First-principles data

[GGA-PBEsol] TiSn3S8 (R-3m), neutral Sn interstitial, 24-atom cell, from the pure elements: ΔE_f = -0.84 eV
[SevenNet-0 (machine-learned potential)] Zn2SSe (#115), S_Se[0] center, 32-atom cell, μ_i = μ_i(pure element): ΔE_f = -0.19 eV